crystal; case; method; remark; peak cross-section of the O K-edge absorption (1st of 3 peaks) [Mb]; peak cross-section of the O K-edge absorption (2nd of 3 peaks) [Mb]; peak cross-section of the O K-edge absorption (3rd of 3 peaks) [Mb]
amorphous indium-gallium oxide (2:1 In:Ga); O atom (neighbours In at 2.07 Å (which has 7 O), In at 2.20 Å (6 O), In at 2.22 Å (6 O), In at 2.44 Å (6 O)), quenched sample no. 8, free of defects, convolved with a 1 eV broadening function, energies calibrated on the observed peak of ZnO; LAK with a full core hole on r2SCAN geometries; "not checked against measurements; a learned potential made the glass"; 0.87; 0.72; 0.77